First-principles data

## low-density amorphous InGaZnO4 (4.75 g/cm³), O atom (bonded to 1 In, 1 Ga and 1 Zn at 1.83 to 2.12 Å), defect-free, quenched sample 1
LAK on r2SCAN geometries results
remark: such values missed their lab check; a learned potential made the glass; the sign means little, as η is near 1
quadrupole coupling C_Q of ¹⁷O: -4.81 MHz